Computed values

| Crystal | Space group | System | Method | Remark | Result |
|---|---|---|---|---|---|
| Pt3Au5 | R-3m | - | DFT (r2SCAN) | - | crystallographic density D_x 19.64 g/cc; length of lattice vector a 5.676 Å; mean Au-site bond distance (CN = 12) 2.864 Å |
| AgMg2GaS4 | I-42m | - | DFT (r2SCAN) | - | volume 22.1 Å³/atom |
| In4NP2As | Amm2 | - | hybrid DFT (HSE06) | doubtful: it includes the strain energy of another functional's geometry | enthalpy of formation -0.08 eV per atom |
| Sr4PBiO | I4mm | - | optPBE-vdW | - | volume 29.8 Å³/atom |
| ZrTa3Si4Te4 | I4mm | biaxial ε_∥ = +1.2%, (001) plane | r²SCAN+D3(BJ) | - | volume 21.5 Å³/atom |
| Au2Ag5 | C2/m | - | AM05 | - | computed bandgap 0.00 eV |
| La6As2SbP3 | C2/m | - | DFT (PBEsol) | - | volume 28.4 Å³/atom |
| SrNiAuAg | R3m | - | hybrid DFT (HSE06) | - | lowest optical-branch frequency at the BZ center (negative for an imaginary mode) 64.30 cm^-1 |
| VFe3 | Pm-3m | uniaxial strain ∥ [111]: -0.5% | r²SCAN-L | doubtful | volume 11.8 Å³/atom |
| Rb2MgCl2Br2 | I4/mmm | - | hybrid DFT (HSE06) | - | computed bandgap 5.53 eV |
| TlGeI3 | R-3 | cell parameters taken from TlSnI3 | HISS | - | computed min. direct gap 3.772 eV |
| diindium pentatelluride (In2Te5) | I4/m | - | DFT-LDA | - | elastic modulus C13 11.40 GPa; elastic modulus C33 60.96 GPa; elastic modulus C44 14.32 GPa; VRH Poisson's ratio 0.220; longitudinal sound speed in the polycrystalline material 2.755 km/s; polycrystalline shear wave velocity 1.650 km/s |